{"formula": "Ti(N(CH3)2)2Cl2 adsorbed on Si/Ti-terminated C54-TiSi2(131) (axes a < b < c)", "xc": "rev-vdW-DF2", "maximum Ti–N bond distance in the adsorbate [Å]": 2.11, "maximum C–N bond distance in the adsorbate [Å]": 1.48, "maximum Ti–Cl bond distance in the adsorbate [Å]": 2.46}
{"formula": "magnesium aluminate", "sg": "Fd-3m, cubic", "case": "spinel structure type", "xc": "RPBE", "unit cell dimension a [Å]": 8.226, "measured": "a = 8.09 Å"}
{"formula": "vapour-phase abstraction Al(CH3CH(CH3)O)(CH3)2 + CF3 → Al(CH3CH(CH2)O)(CH3)2 + CHF3", "xc": "ωB97X-D3(BJ)", "length of the reacting C–H bond in the first reactant [Å]": 1.10, "first-reactant Mayer bond order for the C–H bond that undergoes reaction": 0.97, "Hirshfeld atomic charge on aluminum in reactant 1 [e]": 0.61, "q(C) at the reaction center of reactant 1 (Hirshfeld) [e]": -0.12}
{"formula": "isolated slab with 8 metal-atom layers built from bulk ferroelectric Pca21 Hf0.5Zr0.5O2 in the (101) orientation", "case": "polar axis along c, alternating Hf and Zr planes, 1 HCl adsorbed per 37 Å² surface cell on each side", "xc": "r2SCAN+rVV10", "remark": "the same calculation in HSE06 missed its lab check; it may have no barrier to the lower form; sensitive to the arrangement of H; only metastable; the k-mesh can miss a band edge", "ionisation potential from the bulk valence band maximum at the positively polarised face [eV]": 7.13, "ionisation energy I from bulk E_v at the surface with negative bound charge [eV]": 9.06}
{"formula": "prereaction complex for the ligand exchange Ga(CH3)3(g) + SiCl(CH3)3(g) → Ga(CH3)2Cl(g) + Si(CH3)4(g)", "case": "singlet spin state", "xc": "ωB97X-D3(BJ)", "Ga–C distance (bond broken in the reaction) [Å]": 1.98, "Mayer bond order for the gallium–carbon bond that undergoes cleavage in the reaction": 1.02, "Si–Cl distance (bond broken in the reaction) [Å]": 2.11, "Mayer bond order for the silicon–chlorine bond that undergoes cleavage in the reaction": 0.96, "Ga–Cl separation for the bond created by the reaction [Å]": 2.73, "Mayer bond order for the gallium–chlorine bond established in the course of the reaction": 0.18}
{"formula": "O transfer to the surface (WO2Cl2* → WOCl2* + O*) on the Si-terminated (112) slab of tetragonal WSi2 with a preadsorbed I layer of 5.6 atoms nm⁻²", "case": "in-plane cell area 1.24 nm²", "xc": "r2SCAN+rVV10//rev-vdW-DF2", "remark": "the same calculation in rev-vdW-DF2 missed its lab check on clean surfaces' barriers; the surface itself rearranges; counts from the reactant's rearranged layer; the top may be too high, as its layer is in a higher form than the reactant's; may include a further rebuilding of the surface", "energy of the activated complex relative to the reactant in the gas phase [eV]": -0.89, "change in transition-state energy from the clean surface, with both energies relative to the gas [eV]": 1.27}
{"formula": "non-crystalline Ga-Zn oxide of metal composition Ga:Zn = 2:1", "case": "Ga atom (bonded to 5 O; 2.77 Å from the defect) at interstitial H (charge -1; as a hydroxyl; nearest metals Ga at 2.5 Å, Zn at 2.5 Å, Zn at 2.5 Å, Zn at 2.6 Å and Ga at 2.7 Å)", "xc": "r²SCAN", "remark": "such values missed their lab check; a learned potential made the glass; metals trap two of the electrons; includes a lasting rearrangement of the glass", "⁷¹Ga NMR quadrupolar coupling parameter C_Q [MHz]": -8.4, "quadrupole asymmetry parameter η": 0.21}
{"formula": "clean m-HfO2(001)", "case": "Cl atom (bonded to Al, and to 2 Hf of the surface; Cl-Al 2.26 Å, Cl-surface Hf 2.63 to 3.06 Å) of intact adsorbed AlCl3, coverage = 0.95/nm2", "xc": "PBEsol ΔSCF on r2SCAN+rVV10 geometries", "remark": "its lab check passed, but had no case like this; the surface is metastable, as it has a lower form; at best metastable, as a reacted form is lower", "Cl 2p3/2 core ionization energy (relative to the vacuum level of the surface with no adsorbate, calibrated using one experimental peak) [eV]": 204.51}
{"formula": "4H-silicon carbide", "case": "complex of a C self-interstitial and a substitutional Sc impurity at the Si site, quasi-cubic (k) Si site, total magnetic moment 1 μB for q = 0 and 0 μB for q = -1, metastable configuration for q = -1", "xc": "HSE06", "generalized coordinate change ΔQ, charge states 0/-1 [amu^½ Å]": 1.11, "maximum atomic displacement between charge states 0 and -1 [Å]": 0.10}
{"formula": "clean rutile SnO2(110)", "case": "ordered monolayer of the thiol C11H25NS (R-SH → RS* + H*, R = 11-aminoundecyl, H* on a surface anion), packing density 4.66 molecules/nm², 2 per supercell", "xc": "optB88-vdW on rev-vdW-DF2 geometries", "remark": "this kind of calculation missed its lab check; sensitive to the slab's thickness; such changes were mostly too negative; may be far off, as the layer closes the slab's gap", "work function shift relative to the uncoated surface, from the vacuum potential step in the absence of band bending [eV]": -2.78}
{"formula": "Ga3AlP4", "sg": "P-43m", "case": "vanadium (V, which isn't a vacancy) on Ga's site, an ordered alloy", "xc": "HSE06", "remark": "this method missed its lab check on levels", "zero-phonon line (ZPL) for hole capture at q = -1 [eV]": 1.68, "Franck–Condon shift for hole capture at charge -1 [eV]": 0.19, "average phonon energy ⟨ħω⟩ for hole trapping at a defect of charge -1 [meV]": 34, "lower-bound Huang-Rhys factor for capture of a hole by the defect with charge -1": 5.5, "classical activation energy for non-radiative capture of a hole by the defect with charge -1 [eV]": 2.97, "vertical emission energy for radiative hole capture by the -1 state [eV]": 1.50}
{"formula": "the reaction HCOOH* → HCOO* + H* on Mo(110) precovered with 4.5 N(CH3)2 per nm²", "case": "1.12 nm² cell", "xc": "harmonic transition-state theory on r2SCAN+rVV10//rev-vdW-DF2", "remark": "the same calculation in rev-vdW-DF2 missed its lab check on clean surfaces' barriers; the layer rearranges into a higher form than its reference, and a lower one may exist; an adsorbed state may be short-lived; the barrier may be too high, as the path starts above the reactants' lowest state", "log10 of the reverse rate constant in s⁻¹ at 300 °C, per site at unit coverages": -2.6}
{"formula": "gas-phase dissociative ionization e⁻ + La(OEt)3 → La(OEt)2 + OEt⁺ (rearranged) + 2 e⁻", "xc": "B2GP-PLYP-D3(BJ)//ωB97X-D3(BJ)", "remark": "not checked against measurements", "thermochemical reaction threshold ΔE(0 K) [eV]": 10.88}
{"formula": "bare tetragonal SrTiO3(001), SrO-ended", "case": "ordered monolayer of the phosphonic acid C8H19O3P (R-PO(OH)2 → RPO3H* + H*, R = octyl, H* on a surface anion), packing density 2.2 molecules/nm², 2 per supercell", "xc": "r2SCAN+rVV10 on rev-vdW-DF2 geometries", "remark": "this kind of calculation missed its lab check; such changes were mostly too negative; protons moved, so the layer isn't quite the equation's product; includes a rearrangement of the surface", "work function shift relative to the uncoated surface, from the vacuum potential step in the absence of band bending [eV]": 2.22}
{"formula": "reaction IrCl(CO)3* → IrCl(CO)2* + CO* on Si-terminated IrSi(011) (axes b < a < c) precovered with 7.6 Si per nm²", "case": "in-plane cell area 1.57 nm²", "xc": "optB88-vdW//rev-vdW-DF2", "remark": "the same calculation in rev-vdW-DF2 missed its lab check on clean surfaces' barriers; an adsorbed state may be short-lived; it may split as it lands; only an estimate, as no saddle converged", "forward barrier E_a,fwd, referenced to the adsorbed reactant [eV]": 0.58}
{"formula": "the aqueous oxidation of the In-Sb bond of In(OH)2(H2O)-SbH2 (a cluster model of InSb) by Br2", "case": "3 further explicit waters, etchant at 1 mol/L, multistep oxidation", "xc": "ωB97M-V/SMD//B3LYP-D4", "remark": "this method missed its lab check; no saddle was found, so a constrained structure stands in for it; in ωB97M-V/SMD it lies below a neighboring minimum, so is no barrier from that side; includes the metal's uptake of water; the metal may hold too few waters", "Gibbs free energy of TS2 (Sb–O bond formation) relative to the separated reactants at 25 °C [kJ/mol]": -191.9}
{"formula": "non-crystalline In-Ga oxide of metal composition In:Ga = 3:1", "case": "O atom (of a hydroxyl; neighbours Ga at 2.05 Å (which has 6 O), In at 2.15 Å (6 O); H at 0.973 Å; 0.97 Å from the defect) at interstitial H (charge +1; as a hydroxyl; nearest metals Ga at 2.2 Å, In at 2.6 Å, In at 3.0 Å, Ga at 3.1 Å and In at 3.2 Å)", "xc": "r²SCAN", "remark": "such values missed their lab check; a learned potential made the glass; the sign means little, as η is near 1", "C_Q(¹⁷O) [MHz]": 5.95, "quadrupole asymmetry parameter η": 0.94}
{"formula": "lithium fluoride", "sg": "Fm-3m, cubic", "case": "fully relaxed (001)[110] shear deformation", "xc": "RPBE", "remark": "not checked against measurements", "engineering shear strain γ at the ideal shear strength [%]": 17.5}
{"formula": "diamond cubic silicon", "sg": "Fd-3m, cubic", "case": "complex of a substitutional S dopant and a substitutional S dopant, ground-state configuration in each charge state", "xc": "HSE06", "E(+/0) - E_VBM [eV]": 1.03, "pressure derivative of the (+1/0) level position above the valence-band maximum [meV/GPa]": -11, "pressure coefficient of E_C − ε(+1/0) [meV/GPa]": -7}
{"formula": "amorphous In-Ga-Zn oxide (In:Ga:Zn = 2:1:2)", "case": "O atom (bonded to 2 In, 1 Ga and 1 Zn; 3.13 Å from the defect) at an O vacancy with one H 2.2 Å away (charge -1; as H on metal; the missing O was bonded to 1 In and 3 Zn; the metals nearest to the vacant site are Zn at 1.5 Å, In at 1.9 Å, Zn at 2.4 Å, Zn at 2.5 Å and Zn at 3.7 Å)", "xc": "HSE06 on r2SCAN geometries", "remark": "such values missed their lab check; a learned potential made the glass; metals trap two of the electrons, and in HSE06 such forms are almost never as stable as charge +1", "C_Q(¹⁷O) [MHz]": 1.63}
{"formula": "copper dialuminide", "sg": "I4/mcm, tetragonal", "case": "substitutional Y impurity at the Cu site, rich limits from the elemental reference phases or the onset of spontaneous vacancy formation, neglecting secondary compound phases", "xc": "r²SCAN", "remark": "not checked against measurements", "Y impurity formation energy in the Cu-rich limit, referenced to bulk Y [eV]": 2.54, "Y impurity formation energy in the Al-rich limit, referenced to bulk Y [eV]": 2.05}
{"formula": "Mn in place of Sc at the Al3Sc(111)/SiC(111) (3C polytype, Si-terminated) coincidence interface", "case": "1.16 nm² of interface per solute atom, surface cell ratio 4:13, relative rotation 13.9°, residual SiC strain 4.1% / 4.1%", "xc": "RPBE", "remark": "the same calculation in r2SCAN missed its lab check; an idealized interface, with no sites tried inside the SiC; the conductor would break within itself first", "Rice-Wang ΔW_sep per solute, solute retained on the cleaved Al3Sc surface (< 0 embrittling) [eV]": 0.82}
{"formula": "AlN(10-10), with one F on each top Al and one H on each top N", "case": "etch step *Al + *NH2 + HBr(g) → *Al-Br + NH3(g) (HBr turning NH2 into NH3; once the site has reacted with 1 HBr), 0.93 nm² cell", "xc": "r2SCAN+rVV10", "remark": "not checked against measurements; a higher saddle may lie on the way; a lower path may exist; includes a rearrangement after desorption; includes the relief of any strain from the step before; the reference surface relaxed to a lower form; the saddle covers only a later part of the step", "max(E_later − E_earlier) over all pairs of states on the reaction pathway, desorption included [eV]": 3.00}
{"formula": "(Mg, Ti)-codoped w-GaN with Mg on 8.33% and Ti on 8.33% of cation sites", "case": "(0001)-oriented film at +2% epitaxial strain, biaxial, one Ga40Mg4Ti4N48 special quasirandom structure, uniform switching through the hexagonal layered (h-BN-type) phase", "xc": "r2SCAN+rVV10", "mean distance moved by the anions relative to the cations [Å]": 1.177, "Z* of an anion averaged over its travel [e]": -3.08}